Simulation summary

Compound & System & Method & Remark & Result \\
\hline
W on Si's site near the interface of pseudomorphic Si0.75Ge0.25 on Si(001) & site with 4 bonded Si neighbours, 2.0 Å into Si from interface 1 & HSE06 & one site in one model & vertical level above valence band of Si0.75Ge0.25 (charge -1 to 0) 0.74 eV; relaxation energy after the vertical transition (charge -1 to 0) 0.05 eV; mass-weighted displacement ΔQ between the charge states (0/-1) 0.6 amu^½ Å \\
Si vacancy near the interface of HfO2/SiO2 on Si0.75Ge0.25(001) pseudomorphically strained to Si & 7.3 Å deep in Si0.75Ge0.25, measured from interface 4 (lower (001) face of Si0.75Ge0.25 against SiO2), 1 Ge + 3 Si neighbours & HSE06 & one site in one model; a nearby site is lower; a lower state of another sort isn't counted; includes a wider rearrangement of the stack; not converged with the cell's size; this method missed its lab check & vertical level above valence band of Si0.75Ge0.25 (charge 0 to -1) 0.56 eV; relaxation energy after the vertical transition (charge 0 to -1) 0.27 eV; vertical level above valence band of Si0.75Ge0.25 (charge -1 to 0) 0.11 eV; relaxation energy after the vertical transition (charge -1 to 0) 0.18 eV; mass-weighted displacement ΔQ between the charge states (0/-1) 4.3 amu^½ Å \\
interstitial O near the SiO2/Si0.75Ge0.25(110) interface, with Si0.75Ge0.25 strained to match Si & 1.8-Å depth in Si0.75Ge0.25 relative to interface 1, 2 Si first neighbours at q = 0 versus 2 at q = -2 & HSE06 & one site in one model; one charge is only metastable; this method missed its lab check; includes rebonding & vertical level above valence band of Si0.75Ge0.25 (charge -1 to 0) 0.42 eV; relaxation energy after the vertical transition (charge -1 to 0) 2.12 eV; mass-weighted displacement ΔQ between the charge states (0/-1) 10.6 amu^½ Å \\